Computed values

reaction CH3CH2OH* → CH3CH2O* + H* on Ru(0001) precovered with 1.3 hfac per nm², 1.59 nm² cell, hfac: hexafluoroacetylacetonate by optB88-vdW//rev-vdW-DF2 (remark: the same calculation in rev-vdW-DF2 missed its lab check on clean surfaces' barriers; the barrier may be too high, as the path starts above the reactants' lowest state; the clean surface's cell may differ in width) → transition-state energy relative to that on the clean surface, both referenced to the gas phase -0.06 eV